Calculated properties

B1 MgO, Fe dopant on a Mg site, lowest formation energy configuration for each q / DD-r2SCAN (remark: not checked against measurements) / relaxation volume in charge state -1 with the Fermi level at the valence band maximum: 5.1 Å3 / charge-state -1 relaxation volume, Fermi level pinned to the conduction band edge: -5.3 Å3